Simulation summary

Within rVV10, SnS₂ (tin disulfide) (P4₂/nmc) is found to have a single-crystal elastic constant C33 of 28.88 GPa, a single-crystal elastic constant C44 of 12.83 GPa and a ν_VRH of 0.304.